Task: estimate the r²SCAN+rVV10 result for an orthorhombic (Pca2_1) Hf0.5Zr0.5O2(001) ferroelectric capacitor with Mo(110) electrodes at zero bias (8 cation planes thick, ordered alloy, bcc Mo strained to fit the film, abrupt single-domain model, polarization counted from cubic fluorite, with Ta in place of the metal of the electrode's first plane at its top interface, polarized away from the top interface, at the interface that the polarization points away from) (remark: not checked against measurements).
Answer: areal density of contacts from the film's Zr to the electrode's Ta 13.9 per nm², shortest length of contacts from the film's Zr to the electrode's Ta 3.06 Å and mean length of contacts from the film's Zr to the electrode's Ta 3.47 Å